First-principles data

ordered Ba0.5Sr0.5La4Mg [No. 139] / r2SCAN+SOC (remark: doubtful: it includes the strain energy of another functional's geometry) / energy of mixing from SrLa4Mg and BaLa4Mg in the P4/mmm structure: 1.460 meV/atom